Calculated properties

| Crystal | System | Theory | Remark | Initial-state part of BE(Ru 3d5/2) − BE(3d5/2 of Ru bonded to 4 O in RuO4 gas) [eV] |
|---|---|---|---|---|
| F-covered Si(100)-p(2×1) with all dimers doubly occupied (one F per dimer Si) | Ru atom (in O2Ru; bonded to 2 O, and to 2 Si of the surface) of reacted RuO4 (split into O2Ru (on Si) and 2 × O (on Si)), adsorbate coverage of 0.85 per nm² | r2SCAN ΔSCF on r2SCAN+rVV10 geometries | not checked against measurements; other products may be lower; less sure for a transition metal in a compound | -3.49 |